First-principles data

[PBE+D4] tetragonal CaF2 (I4/mmm, No. 139), neutral vacant fluorine site, (001)-oriented, in-plane biaxial strain of +1%, supercell size 24 atoms: net spin moment of the cell = 1 μB, largest spin moment on one atom = 0.299 μB
[DFT (PBEsol)] trigonal CoNi2O3 (P-3m1, No. 164), neutral vacant cobalt site, 24-atom supercell: density of states within about 0.4 eV of the Fermi level = 0.987 states/eV per atom, spin polarisation near the Fermi level = -29.58 %, net spin moment of the cell = 17.71 μB, largest spin moment on one atom = 2.206 μB
[DFT (PBEsol)] ilmenite-type ZnTiO3: lattice constant a = 5.064 Å, lattice constant c = 13.83 Å, density = 5.232 g/cm³, mean distance to the nearest neighbour = 1.899 Å, shortest distance between two atoms = 1.870 Å [observed: a = 5.079, c = 13.927 Å (ilmenite), density 5.16 g/cm³]
[HSE06 hybrid DFT] orthorhombic ordered W0.25Mo0.75S1.5Se0.5 (Pmm2, No. 25): calculated widest gap near the Fermi level = 1.432 eV, calculated gap between filled and empty levels = 1.432 eV